First-principles data

At the r2SCAN+D3(BJ) level, a neutral gallium antisite on the selenium site (site 3 of 4) in a sheet of ordered In0.875Ga0.125Se (relative to the pure elements, supercell of 32 atoms) (remark: doubtful: it includes the strain energy of another functional's geometry) shows a formation enthalpy of 3.39 eV.

According to PET-MAD-S 1.6 (machine-learned potential), a neutral boron interstitial in Nb5Si4 [P63/mcm] (36-atom supercell, Nb-rich conditions) has a formation enthalpy of 1.44 eV.

At the HSE level, a neutral sulfur vacancy defect in Al2S2Se [I41md] (relative to the pure elements, supercell of 40 atoms) shows a formation enthalpy of 3.81 eV.

At the MACE-MPA-0 (machine-learned potential) level, a neutral antimony antisite on the indium site in In2Ga2Al3Sb7 [Imm2] (relative to the pure elements, supercell of 28 atoms) shows a formation enthalpy of 0.99 eV.